NbRhSb (F$\bar{4}$3m, no. 216) by DFT (r2SCAN) => shear modulus 46 GPa, Young's modulus 127 GPa
ZnBe$_3$Se$_4$ (R3m, no. 160) by DFT (r2SCAN) => lattice thermal conductivity in its best direction at 300 K by the Boltzmann equation in r2SCAN 31.80 W/(m K)
AgTaS2 (P63mc) by hybrid DFT (HSE06) (remark: without spin-orbit coupling) => calculated band gap 0.1 eV
chromium(III) vanadate-III, temperature: 300 by Boltzmann equation in PET-OMat, on a structure that the potential relaxed and DFT didn't (remark: without scattering by spins) => lattice thermal conductivity along b at 300 K by the Boltzmann equation in a learned potential 20.38 W/(m K), lattice thermal conductivity along c at 300 K by the Boltzmann equation in a learned potential 22.67 W/(m K)